Computed values

crystal	space group	case	functional	remark	result
ordered Ga0.5Al0.5Se0.5S0.5	-	isolated sheet, double layer, interlayer rotation 180°, Se at the S top site	HISS	-	theoretical band gap 2.50 eV
GdCsSeS	P2/c	2/2 SL	DFT (PBEsol)	-	hole mass (harmonic mean over directions) 0.456 m_e; shear modulus (Hill average) 23.55 GPa; Young's modulus (Hill average) 59.03 GPa; largest spin moment on one atom 6.926 μB; Poisson's ratio (Hill average) 0.254; longitudinal speed of sound in a polycrystal 3.599 km/s
ordered InAs0.5P0.5	P4/mmm	1/1 SL	DFT (PBEsol)	-	formation energy -0.03 eV per atom
RuBC	Pmm2	1/1 SL	PBEsol+DMFT	-	largest lasting moment of a d shell in the paramagnet 0.254 μB; largest instantaneous moment of a d shell 1.604 μB; mass enhancement of the quasiparticles 1.226
AuPdTi	Cmme	2/2 SL	SevenNet-0 (machine-learned potential)	-	formation energy -0.55 eV per atom
ordered GdNiSn0.5Ge0.5	P-6m2	1/1 SL	SCAN+rVV10	doubtful: it includes the strain energy of another functional's geometry	formation energy -0.67 eV per atom
NiMnS2	P-4m2	-	r²SCAN+rVV10	-	volume 16.0 Å³ per atom
Sb2S2Te	-	isolated sheet, bilayer, parallel stacking, S over Sb	rev-vdW-DF2	-	electron affinity 5.10 eV
ordered Ba0.5Sr0.5Zn2Bi2	P4/mmm	1/1 SL	BLYP	doubtful: the k-mesh, or the interpolation on it, may be too coarse	density of states within about 0.4 eV of the Fermi level 0.295 states/eV per atom
AgZr4	I4/mmm	-	hybrid DFT (HSE06)	-	volume 22.0 Å³ per atom
SrPt2Ge	R-3m	-	PET-OMat-S (machine-learned potential)	-	elastic constant C44 17.34 GPa; highest zone-centre vibration of the computed cell 194.1 cm⁻¹; Poisson's ratio (Hill average) 0.338; longitudinal speed of sound in a polycrystal 3.348 km/s; transverse speed of sound in a polycrystal 1.657 km/s; elastic Debye temperature 196.1 K
MnCuNaSe2	P3m1	-	PBEsol+DMFT	-	theoretical band gap 1.21 eV